formula & system & theory & remark & distance from the projectile to the nearest atom at 1 fs [Å] & distance from the projectile to the nearest atom at 6 fs [Å] & distance from the projectile to the nearest atom at 11 fs [Å] & distance from the projectile to the nearest atom at 16.1 fs [Å] & distance from the projectile to the nearest atom at 21.5 fs [Å] & distance from the projectile to the nearest atom at 27.4 fs [Å] \\
\hline
Cl/Si(100) at a coverage of 10.2 atoms/nm² (starting from the clean p(2×2) buckled-dimer surface) & one impact of a neutral 35 eV Ar atom, 0° incidence, line of flight 1.55 Å from Cl located 0.7 Å under the top and 1.81 Å from Cl located 1.9 Å under the top, surface temperature 0 K, depths relative to the host's highest atom, below positive & r2SCAN molecular dynamics & one trajectory, not a mean & 3.66 & 3.09 & 2.55 & 2.11 & 1.89 & 2.10 \\